Computed values

[PBEsol] La3LuAl4O12 (Im-3m, No. 229): electron effective mass m* = 0.52 mₑ
[TASK] AuGaTe2 (Ibam, No. 72), two-dimensional (2D) nanosheet, thickness of 2 layers: electron effective mass m* = 0.21 mₑ
[PBEsol] Fr2ScAgCl6 (Fm-3m, No. 225) (remark: doubtful): electron effective mass m* = 5.96 mₑ
[r²SCAN+D3(BJ)] Hg3InGa2Te3I3 (P31m, No. 157): electron effective mass m* = 0.14 mₑ
[HSE06] Hf3TiN4Se2 (Cm, No. 8): electron effective mass m* = 0.47 mₑ
[PBEsol] YGaN2 (P3m1, No. 156): electron effective mass m* = 0.14 mₑ
[r²SCAN] Ca2ZrSnN4 (P2/m): electron effective mass m* = 0.42 mₑ
[PBEsol+D3] chloromagnesite (magnesium chloride), two-dimensional (2D) nanosheet, thickness of 2 layers: electron effective mass m* = 0.37 mₑ
[optB88-vdW] Mg2SeI2 (R-3m, No. 166): electron effective mass m* = 0.44 mₑ
[r²SCAN] FrMnBr3 (P63/mmc, No. 194) (remark: not the ground state): electron effective mass m* = 1.51 mₑ
[r²SCAN] Cu4La3SbO4S2Se2 (I4mm, No. 107): electron effective mass m* = 0.67 mₑ
[HLE16] CsCa2O6I (R3, No. 146): electron effective mass m* = 1.82 mₑ
[r²SCAN] Mg3S2Te (Cm, No. 8): electron effective mass m* = 0.26 mₑ
[HSE06] BeZn3TeS3 (R3m, No. 160): electron effective mass m* = 0.27 mₑ
[r²SCAN] spinel Sn3N4 (Fd-3m): electron effective mass m* = 0.11 mₑ
[PBEsol] RbZnP (P63/mmc, No. 194): electron effective mass m* = 0.14 mₑ